Cu3Au (Pmmn)
functional: DFT-r2SCAN
avg. Im ε<sub>inter</sub> for λ from 800 to 2500 nm: 15

ScTi<sub>4</sub>Co<sub>5</sub> intermetallic (P4/mmm)
functional: DFT-r2SCAN
avg. Im ε<sub>inter</sub> for λ from 800 to 2500 nm: 15